When a substitutional gold atom in cubic diamond (C) (charge -2, spin 1/2, about Cs symmetry, nucleus: C with 3 C at 1.48 to 1.49 Å and 1 Au at 1.92 Å, with the most spin) is calculated with HSE06, the principal ¹³C hyperfine value (smallest in size) is 19.5 MHz, the principal ¹³C hyperfine value (middle in size) is 19.6 MHz, the principal ¹³C hyperfine value (largest in size) is 138 MHz and the core-polarization part of the isotropic ¹³C hyperfine coupling is -48.7 MHz.
We ran HSE06 on F on C's site next to vanadium (V, which isn't a vacancy) on Si's site in 4H-SiC [P63mc] (4H polytype, charge +3, spin 1/2, on the quasi-cubic site of C and the quasi-cubic site of Si, about C1 symmetry, nucleus: C with 3 Si at 1.86 to 1.87 Å and 1 V at 1.96 Å, 1.96 Å from the atom with the most spin) and found that its principal ¹³C hyperfine value (smallest in size) is -6.69 MHz, its principal ¹³C hyperfine value (middle in size) is -16.6 MHz, its principal ¹³C hyperfine value (largest in size) is -18.6 MHz and its core-polarization part of the isotropic ¹³C hyperfine coupling is -0.53 MHz.